At the TASK on r2SCAN geometries level, Si3Ge (P-4m2) with As on 12.5% of the Ge sites (1.5×10²¹ cm⁻³) (ordered alloy, periodic array of neutral dopants, at the undoped r2SCAN lattice, no spin-orbit coupling) (remark: the same calculation in HSE06 missed its lab check; the sampled k-points may miss some valleys) shows an optical mass of the pristine host at the same free-electron density with compensating jellium of 0.450 mₑ and an unscreened free-carrier plasma energy of the undoped crystal with as many electrons and a uniform neutralising background of 2.15 eV.